Simulation summary

Compound	Symmetry	Method	Auxiliary-field quantum Monte Carlo correction to the cohesive energy [eV/atom]
CdSiP2	I-42d	AFQMC on cohesion (against r²SCAN)	0.08
K₂AlH₄F	#123	AFQMC on cohesion (against r²SCAN)	0.00
CsSbO₃	#148	AFQMC on cohesion (against r²SCAN+rVV10)	-0.15
ZnGaAlTe4	I-4	AFQMC on cohesion (against r²SCAN+rVV10)	-0.13
AgAlSeS	#25	AFQMC on cohesion (against r²SCAN+rVV10)	-0.11
Cs₃TlF₆	#139	AFQMC on cohesion (against r²SCAN)	-0.01
Rb3Te2S	P-62m	AFQMC on cohesion (against r²SCAN+rVV10)	-0.09
disodium cyanamide	#12	AFQMC on cohesion (against r²SCAN)	-0.02
Rb₂Ba₂O₃	#12	AFQMC on cohesion (against r²SCAN)	-0.07
CaMgF4	C2/c	AFQMC on cohesion (against r²SCAN)	-0.07
MgInGaSe₄	#82	AFQMC on cohesion (against r²SCAN+rVV10)	-0.09
chernovite (yttrium arsenate)	-	AFQMC on cohesion (against r²SCAN)	0.09